Calculated properties

formula  symmetry  case  functional  result
triclinic Mg2 O12 Zr5  No. 2  (1 0 2̄) surface  r2SCAN meta-GGA  surface energy 1.21 J/m2
Ca2TiO4  Fd-3m  -  r²SCAN+U  calculated band gap 4.54 eV
orthorhombic Se4 Zr3  No. 65  -  r2SCAN meta-GGA  width of the hyperbolic range of photon energy 0.00 eV; chroma C* 28; lightness L* 66; redness a* 18; yellowness b* 21; least plasma energy over polarisations 4.06 eV
orthorhombic Al1 Ga1 O5 Ti1  No. 38  -  r2SCAN meta-GGA  volume 10.6 Å³/atom
Bi3SbS6  R-3m  -  r²SCAN+rVV10  volume 25.8 Å³/atom
rhombohedral Al1 As1 Be1 Te1  No. 160  -  r2SCAN meta-GGA  bulk modulus 67 GPa
orthorhombic Ca3 Ga3 Ni2  No. 63  (0 4 1) surface, without spin polarization  r2SCAN meta-GGA  surface energy 0.80 J/m2
Cs2BaSiTe4  P212121  temperature: 300  Boltzmann equation in PET-MAD, on a structure that the potential relaxed and DFT didn't  mean lattice thermal conductivity at 300 K by the Boltzmann equation in a learned potential 0.23 W/(m K); lattice thermal conductivity in its best direction at 300 K by the Boltzmann equation in a learned potential 0.23 W/(m K); lattice thermal conductivity in its worst direction at 300 K by the Boltzmann equation in a learned potential 0.22 W/(m K); ratio of the best direction's lattice thermal conductivity to the worst's at 300 K by the Boltzmann equation in a learned potential 1.04; mean lattice thermal conductivity with one isotope of each element at 300 K by the Boltzmann equation in a learned potential 0.23 W/(m K); mean width of the phonons, as a share of their frequency, at 300 K by the Boltzmann equation in a learned potential 5.42 %
hexagonal Si1 Ta1 Tc1  No. 189  -  r2SCAN meta-GGA  bulk modulus 259 GPa
KGaSnSi4P2  P3m1  temperature: 300  Boltzmann equation in PET-MAD, on a structure that the potential relaxed and DFT didn't  share of the lattice thermal conductivity that is tunnelling between modes at 300 K by the Boltzmann equation in a learned potential 0.58 %; share of the heat-carrying phonons' scattering that is by four-phonon collisions at 300 K by the Boltzmann equation in a learned potential 9.7 %; free path beyond which half of the heat is carried at 300 K by the Boltzmann equation in a learned potential 38.8 nm; lattice thermal conductivity along a at 300 K by the Boltzmann equation in a learned potential 17.11 W/(m K); lattice thermal conductivity along b at 300 K by the Boltzmann equation in a learned potential 17.11 W/(m K); lattice thermal conductivity along c at 300 K by the Boltzmann equation in a learned potential 2.22 W/(m K)
tetragonal In3 K1 Se4  No. 97  -  HSE06 hybrid DFT  calculated band gap 2.10 eV
tetragonal Pb1 Se2 Sr1  No. 141  carriers: both  HSE06 hybrid DFT  electron mass in HSE06, in the lightest direction 0.19 mₑ; electron mass in HSE06, in the heaviest direction 11.8 mₑ; density-of-states mass of the electrons in HSE06 1.59 mₑ; assured density-of-states mass of the electrons in HSE06 1.59 mₑ; complexity factor of the electrons in HSE06 13.7; assured complexity factor of the electrons in HSE06 13.7
hexagonal F1 K1  No. 194  (112̄4) surface  r2SCAN meta-GGA  surface energy 0.34 J/m2
Nb3Sb3O13  Cm  -  HSE06, of the electrons alone, at long wavelengths  birefringence 0.181; refractive index 2.053
orthorhombic Ba1 C2  No. 64  -  r2SCAN meta-GGA  calculated band gap 1.99 eV
rhombohedral Ba3 Mn1 O8 P1  No. 160  -  HSE06 hybrid DFT  calculated band gap 3.78 eV
orthorhombic Au1 Ga1 S1 Te1  No. 33  -  r2SCAN meta-GGA  formation energy -0.34 eV/atom
orthorhombic Ca1 S4 Sn2  No. 65  (1 1 1) surface  r²SCAN+rVV10  work function 5.04 eV
cubic Mn1 Ta1  No. 221  -  r2SCAN meta-GGA  volume 14.1 Å³/atom
hexagonal Bi1 Rh3 Sn2  No. 189  (0001) surface, same orientation, cut at a different position  r2SCAN meta-GGA  surface energy 0.65 J/m2
monoclinic F17 K3 Pb5 Th1  No. 6  -  r2SCAN meta-GGA  net magnetic moment 0.00 μB/atom
orthorhombic Mg1 O5 Zr2  No. 63  -  r2SCAN meta-GGA  formation energy -3.51 eV/atom
monoclinic As1 O6 Ta1 Te1  No. 4  -  r²SCAN, static, by perturbation theory  powder-averaged static d 3.93 pm/V; largest static d for like polarisations 6.62 pm/V
PtZn4  Cm  -  r²SCAN, from the Fermi surface  mean plasma frequency 4.29 eV
SnGeSi2  I-42d  -  Boltzmann equation in the hybrid HSE06  share of the lattice thermal conductivity that is tunnelling between modes at 300 K by the Boltzmann equation in HSE06 0.35 %; ratio of the best direction's lattice thermal conductivity to the worst's at 300 K by the Boltzmann equation in HSE06 1.12; lattice thermal conductivity in its worst direction at 300 K by the Boltzmann equation in HSE06 52.78 W/(m K); mean width of the phonons, as a share of their frequency, at 300 K by the Boltzmann equation in HSE06 0.18 %; mean lattice thermal conductivity in HSE06 at 300 K 57.0 W/(m K)
Ba2LaAgTi4O12  Amm2  -  r²SCANh  volume 12.3 Å³/atom
monoclinic Na1 Sc2 Te4  No. 10  spin-orbit: if heavy  the Boltzmann equation for a metal (r²SCAN, scaled by Ziman's formula, with PBEsol's spin-orbit correction)  phonon-limited resistivity at 77 K by Ziman's formula in r2SCAN, with any correction for spin-orbit coupling 12.74 μΩ cm
tetragonal Co2 Hf1 Sb2 Zr1  No. 115  -  r2SCAN meta-GGA  net magnetic moment 0.00 μB/atom
KBa5Bi6O18  P3  -  r2SCAN meta-GGA  volume 16.3 Å³/atom
Fe2P-type Pd₂Ge  -  (303̄2) surface  r2SCAN meta-GGA  work function 4.65 eV
tetragonal Al1 Ir2 Ti1  No. 139  -  r2SCAN meta-GGA  calculated band gap 0.00 eV
tetragonal Au1 Mn1  No. 123  -  r2SCAN meta-GGA  net magnetic moment 0.00 μB/atom